amorphous Al2O3 with a surface OH density of 7.2 nm⁻², F atom (in a molecule with no bond to the surface; bonded to C; F-C 1.31 Å; one of 4 alike) of intact adsorbed hexafluorobutadiene, surface coverage 0.90 nm⁻² by HSE06 ΔSCF on r²SCAN+rVV10 geometries (remark: not checked against measurements; one small patch, and a learned potential made the glass; the surface is metastable, as it has a lower form) => F 1s BE shift from gas-phase C4F6 F bonded to C with a 1.31 Å F–C bond -1.32 eV
hydroxylated (-111) facet of m-HfO2 bearing 2.3 terminal and 2.3 bridging OH groups plus 2.3 adsorbed H2O per nm², F atom (bonded to 2 Hf of the surface; accepting an H bond from O) of reacted hexafluorobutadiene (split into F (on Hf) and C4F5 (on O)), surface coverage 0.76 nm⁻² by PBEsol ΔSCF on r²SCAN+rVV10 geometries (remark: not checked against measurements; other products may be lower) => F 1s BE shift from gas-phase C4F6 F bonded to C with a 1.31 Å F–C bond -5.10 eV
bare (100) face of TiN, F atom (bonded to Si, and to Ti of the surface; one of 2 alike) of intact adsorbed SiF2, surface coverage 0.86 nm⁻² by RPBE ΔSCF on r²SCAN+rVV10 geometries (remark: not checked against measurements) => BE(F 1s) + Φ(adsorbate-free surface) − BE(F 1s, F bonded to Si in SiF2 gas) -4.41 eV
wurtzite GaN (P63mc), fluorine on the nitrogen site next to calcium on the gallium site, charge -1, atom: F with 2 Ga at 1.88 to 2.11 Å and 1 Ca at 2.14 Å, part of the defect by r²SCAN ΔSCF (remark: such values missed their lab check, which had only other elements) => F 1s XPS chemical shift vs. F on the N site (q = +2) -2.38 eV, initial-state contribution to the F 1s core-level shift relative to substitutional F on the N site in charge state +2 -2.76 eV, final-state contribution to the F 1s core-level shift relative to F on the N site in charge state +2 0.38 eV